Simulation summary

Crystal; Space group; Theory; Result
Bi2GeS4; Pnma, no. 62; r2SCAN+rVV10; energy spacing of the two uppermost valence bands 0.00 eV
La3RuGa3Ge2; P-62m, no. 189; DFT (r2SCAN); ΔHf -0.76 eV per atom
Sr2ZnNbO6; C2/m; DFT (r2SCAN); Zn atomic magnetic moment μ(Zn) 0.15 Bohr magnetons
AgGaAl; C2/m, no. 12; DFT (r2SCAN); "optical absorption per unit volume of a small spherical particle in water between 400 and 700 nm 7.2 μm²/μm³; optical absorption per unit volume of a small spherical particle in water between 700 and 1350 nm 2.6 μm²/μm³"